DFT results

Formula, System, Functional, Remark, Result
amorphous In-Zn oxide (In:Zn = 1:5), "O atom (bonded to 3 Zn; to 4 Zn without the defect; 3.85 Å from the defect) at an O vacancy with one H 3.5 Å away (charge -1; as H on metal; the missing O was bonded to 1 In and 3 Zn; the metals nearest to the vacant site are In at 1.6 Å, Zn at 1.9 Å, Zn at 2.6 Å, Zn at 2.6 Å and Zn at 3.0 Å)", LAK on r2SCAN geometries, "such values missed their lab check; a learned potential made the glass; metals trap two of the electrons, and in HSE06 such forms are almost never as stable as charge +1; includes a lasting rearrangement of the glass", quadrupole coupling C_Q of ¹⁷O 3.45 MHz
the gas-phase abstraction SiBr4 + GeH3 → SiBr3 + GeH3Br, -, ωB97X-D3(BJ), -, "activation entropy at 298 K and 1 bar (from separated reactants, doublet path) -128.3 J/(mol K); zero-point contribution to the activation enthalpy (from separated reactants, doublet path) 4.0 kJ/mol"
Ir24Ta36N40 in amorphous form, melt-quench model, r2SCAN on PBEsol geometries, "its elements have begun to separate, so it may depend on the cell's size; a learned potential made the glass", rough share of the projected density of states at the Fermi level (on Ir) 48 %; rough share of the projected density of states at the Fermi level (on Ta) 44 %; rough share of the projected density of states at the Fermi level (on N) 7 %
bare NiAl(110), "ordered monolayer of the phosphonic acid C11H25O4P (R-PO(OH)2 → RPO3H* + ½ H2, R = 11-hydroxyundecyl), 4.33 molecules per nm², 1 per cell", rev-vdW-DF2, this kind of calculation missed its lab check; such tilts were far too large, tilt of the tails from the surface normal 37 degrees
amorphous InGaZnO4 of low density (5.24 g/cm³), "O atom (bonded to 1 In and 2 Zn; to 2 In and 2 Zn without the defect; 1.92 Å from the defect) at an O vacancy with one H 2.3 Å away (charge +1; as H on metal; the missing O was bonded to 1 In, 1 Ga and 1 Zn; the metals nearest to the vacant site are In at 2.1 Å, Zn at 2.4 Å, Ga at 3.3 Å, In at 3.5 Å and Zn at 3.7 Å)", LAK on r2SCAN geometries, "such values missed their lab check; a learned potential made the glass; includes a lasting rearrangement of the glass; the sign means little, as η is near 1", quadrupole coupling C_Q of ¹⁷O 5.20 MHz
otherwise clean GaAs(001)-c(4×4)α, "reaction C2H5* + H* → C2H6(g) (recombinative desorption) at the two atoms of one dimer (Ga-C2H5 and As-H), dimer at the centre of its block, simulation cell of 1.28 nm²", rev-vdW-DF2//r2SCAN+rVV10, r2SCAN+rVV10 missed its lab check on barriers; the surface rearranged as it relaxed, activation barrier 1.33 eV; reverse barrier (from the adsorbed products) 1.89 eV
β-Si3N4(0001) with 6.0 OH and 6.0 NH per nm², "reaction O-H* + Si2Cl6 → O-Si(SiCl3)Cl2* + HCl (first ligand exchange; SiCl3 = trichlorosilyl), 1.50 nm² cell", r2SCAN+rVV10, not checked against measurements, reaction energy (from the separated reactants to the separated products) -0.48 eV
H2O2* → OOH* + H* on Ir(111) precovered with 2.9 CH2CHCH2/nm², lateral cell area: 1.03 nm², optB88-vdW//rev-vdW-DF2, the same calculation in rev-vdW-DF2 missed its lab check on clean surfaces' barriers; an adsorbed state may be short-lived, reverse activation barrier from the separately adsorbed products 0.74 eV